Simulation summary

At the r2SCAN level, hole self-trapping in CaBaO2 [Pnma] shows a stabilisation energy of the self-trapped state of 0.44 eV, a height of the level above the top of the valence band of 1.22 eV and an energy cost of the lattice distortion of 0.78 eV.

At the r2SCAN+rVV10 with HSE06 band edges level, an As substitutional on S in Tl3SbS3 [R3m] (under the most favorable growth conditions for the defect) (remark: further charges may be stable) shows a defect formation energy at mid-gap of 0.94 eV.

At the HSE06 level, the (110) facet of WSr3O6 [C2/m] (terminated by a half layer of Sr over O, from the bulk band edges) shows an ionization energy of 4.42 eV.

According to r2SCAN, the (100) facet of Mo4AlS8 [F-43m] (terminated by 4 S over 2 Mo, from the bulk band edges) has an ionization energy of 5.32 eV.

According to r2SCAN, the (100) facet of Ni7Fe [Fm-3m] (terminated by FeNi3 over 4 Ni) has a vacuum work function of 4.84 eV.

According to r2SCAN, the (110) surface of Ru4Al3B2 [P4/mmm] (ending in B over RuAl2) has a vacuum work function of 4.93 eV.

According to r2SCAN with HSE06 band edges, a S-site vacancy in trigonal Y2O2S (remark: further charges may be stable) has an emission linewidth at room temperature for hole capture by the +1 charge state of 0.52 eV.

At the r2SCAN level, the (101) facet of AlSc2YC [P4/mmm] (terminated by YSc over ScAlC and, on the other side, terminated by ScAlC over YSc) shows a mean specific surface energy of 2.02 J m-2 and a half the trace of the mean surface stress tensor (tensile positive) of 1.1 N/m.

At the r2SCAN+rVV10 with HSE06 band edges level, a Zn-site vacancy in ZnSr2P2 [Cmc21] (under the most favorable growth conditions for the defect) shows a defect formation energy ΔHD,q (q = +4, EF = EV) of 2.02 eV, a defect formation energy ΔHD,q (q = +3, EF = EV) of 1.69 eV, a defect formation energy ΔHD,q (q = +2, EF = EV) of 1.62 eV, a defect formation energy ΔHD,q (q = +1, EF = EV) of 1.99 eV and a defect formation energy ΔHD,q (q = -2, EF = EV) of 2.37 eV.

According to r2SCAN, a dilute Ba solute in orthorhombic PtSi [Pnma] (remark: it replaces Si; with a chemical potential of -0.44 eV for the replaced atom) has a solution energy relative to the elemental solute of 2.81 eV.

According to r2SCAN+rVV10, the (101) surface of Cu2CdSnTe4 [I-42m] (ending in half a plane of Cd over Te) has an outward displacement of the outermost Cd atoms relative to the slab centre of -1.74 Å.

At the r2SCAN with HSE06 band edges level, an Al substitutional on Ge in SrGeTeO6 [P312] (remark: further charges may be stable) shows a PL band width W(300 K) for electron capture by the 0 state of 0.85 eV.

At the HSE06 level, a Ge substitutional on Zr next to a Si substitutional on Zr in monoclinic ZrO2 shows a metastable (0/−) level relative to the valence band maximum of 4.07 eV, a metastable (0/−) level's depth below the conduction band minimum of 1.14 eV, a metastable (−/2−) level relative to the valence band maximum of 3.18 eV and a metastable (−/2−) level's depth below the conduction band minimum of 2.03 eV.

According to r2SCAN+rVV10, NbTa2Se6 [C2/m] has an energy of exfoliation of 22.7 meV Å⁻², an exfoliation energy per atom of 80 meV/atom, an E_exf (lower-energy stacking) of 25.0 meV Å⁻², a monolayer DOS at EF of 0.44 per eV per atom and a Φ_monolayer of 5.16 eV.

According to r2SCAN with HSE06 band edges, Fe on Ca's site in Ca5Si2N6 [C2/m] (site 4i at 0.09 0 0.71, in the growth that favours it most) has a defect formation energy ΔHD,q (q = +2, EF = EV) of -0.70 eV, a defect formation energy ΔHD,q (q = +1, EF = EV) of -0.23 eV, a defect formation energy ΔHD,q (q = 0, EF = EV) of 1.55 eV, a defect formation energy ΔHD,q (q = -1, EF = EV) of 4.47 eV and a defect formation energy ΔHD,q (q = -2, EF = EV) of 8.11 eV.

At the r2SCAN with HSE06 band edges level, a Be substitutional on B in Ba6SrZrB6O18 [R-3] (under the most favorable growth conditions for the defect) shows a defect formation energy at mid-gap of 0.34 eV.